Computed values

Within HISS + one-dimensional multiphonon theory with HSE06 coupling, P on O's site in wurtzite ZnO (P63mc) (net spin 1 μB at charge +2 and 0 μB at charge +1) (remark: one charge is never the lowest (negative U); other routes probably dominate; such values missed their lab check badly, and real capture can be far faster) is found to have a direct multiphonon capture cross-section at 300 K (electron capture at charge +2) of 2.2e-18 cm².

Cleavage on the (111) plane of Ga2O3 (C2/m) (β-gallia-type structure, axes b < c < a, β = 104°, cut between atomic planes 1.16 Å apart, with O outermost on both sides) was studied in DFT-r2SCAN (remark: not checked against measurements), where its rigid work of separation (both faces together, unrelaxed) equals 4.09 J/m², its peak traction (in rigid separation) equals 33.6 GPa, its opening at the peak traction equals 0.45 Å and its rigid work of separation per broken bond equals 1.76 eV.